- BiInPt5 [P4/mmm]: r2SCAN G 47 GPa, E 128 GPa